First-principles data

With PET-MAD-S 1.6 (machine-learned potential), we obtain for Nb2Ti2BiSb (I4mm) a single-crystal elastic constant C11 of 94.51 GPa, a single-crystal elastic constant C12 of 73.85 GPa, a single-crystal elastic constant C13 of 73.73 GPa, a single-crystal elastic constant C33 of 185.1 GPa and a single-crystal elastic constant C44 of -31.41 GPa.